DFT results

We ran DD-RSH-CAM on tantalum substituting for aluminum in ordered AlSb0.125As0.875 (F-43m) (ordered-alloy host, Wyckoff position 16e, coordinated by 4 As atoms (mean bond length 2.48 Å)) and found that its nearest-neighbor Ta-As distance (charge state +2) is 2.49 Å, its displacement of Ta from the lattice site in charge state +2 is 0.06 Å, its nearest-neighbor Ta-As distance (charge state +1) is 2.53 Å, its displacement of Ta from the lattice site in charge state +1 is 0.03 Å, its nearest-neighbor Ta-As distance (charge state 0) is 2.56 Å and its displacement of Ta from the lattice site in charge state 0 is 0.01 Å.